First-principles data

When oxygen interstitial close to the amorphous Al2O3/amorphous InGaZn4O7 interface (host a-Al2O3, depth from interface 2: 5.4 Å, bonded neighbors: 1 O at q = +2, 4 Al at q = -2) is calculated with HSE06 (remark: one site in one model; a metastable level; the glass itself may hold the carrier; this method missed its lab check; includes rebonding), the unrelaxed trap level (+2 → +1, initial-state geometry) above the valence band top of amorphous InGaZn4O7 is 3.07 eV, the energy gained by relaxing the defect in charge state +1 from the geometry of charge state +2 is 2.15 eV and the 1D configuration coordinate offset ΔQ, charge states +2/+1 is 6.7 amu^½ Å.